Calculations on cubic Fe$_{2}$GeHf(110) surface in Fm$\bar{3}$m (film 12.5 angstroms in thickness) with DFT (PBEsol) (remark: doubtful) yield a work function of 4.33 eV.
With rev-vdW-DF2, we obtain for monoclinic Pb$_{4}$SSe$_{4}$Sn(100) surface in C2/m (film 12.3 angstroms in thickness) an ionization energy of 4.88 eV.
With hybrid DFT (HSE06), we obtain for hexagonal N$_{3}$RuTa$_{2}$(10$\bar{1}$0) surface in P$\bar{6}$2m (film 8.9 angstroms in thickness) a work function of 4.58 eV.
Calculations on orthorhombic MoS$_{3}$SeV in Pmm2 with r²SCAN+D3(BJ) yield a density of states within about 0.4 eV of the Fermi level of 0.500 states/eV per atom.
With DFT (PBEsol), we obtain for Au substituting for Fe in L12-ordered Fe$_{3}$Pt (1 of 24 replaced) (remark: doubtful) a net spin moment of the cell of 62.5 μB.
With MS-B86bl, we obtain for orthorhombic Cd$_{2}$OS(110) surface in Cmc2$_{1}$ (film 7.0 angstroms in thickness) (remark: doubtful: the cells may differ in a second way, such as a distortion that only some of them made, so their differences needn't come from the stated change) an ionization energy of 5.81 eV.
With DFT (r2SCAN), we obtain for Li substituting for Fe in full-Heusler Fe$_{2}$MnSi (1 of 16 replaced) (remark: doubtful: the cells may be in different spin or electronic states, so their differences needn't come from the stated change) a substitution energy of -0.23 eV.
With DFT-LDA, we obtain for rhombohedral AgInSeTe(11$\bar{2}$0) surface in R3m (film 6.7 angstroms in thickness) an ionization energy of 5.26 eV.
With DFT (r2SCAN), we obtain for orthorhombic MgNiSi in Pnma a lattice constant a of 6.353 Å, a lattice constant b of 3.951 Å, a lattice constant c of 6.722 Å, a density of 4.373 g/cm³, a mean distance to the nearest neighbour of 2.434 Å and a shortest distance between two atoms of 2.304 Å.
Calculations on hexagonal CdSe with HSE12s yield a theoretical widest gap near the Fermi level of 1.673 eV and a theoretical gap between filled and empty levels of 1.673 eV. Experiment gives CdSe (P63mc) a band gap of 1.74 eV (hexagonal).
Calculations on the neutral S vacancy (next to 3 La) in orthorhombic BaLa$_{2}$S$_{4}$ in Cmcm (simulation box of 28 atoms) with r²SCAN+D4 (remark: doubtful: the moment doesn't fit the electron count, so bands are partly filled on this k-mesh) yield a net spin moment of the cell of 1.107 μB and a largest spin moment on one atom of 0.068 μB.
Calculations on Mn substituting for vanadium in orthorhombic CaO$_{5}$V$_{2}$ in Pmmn (1 of 8 replaced) with GW (G0W0@r²SCAN) yield a theoretical gap between filled and empty levels of 1.434 eV.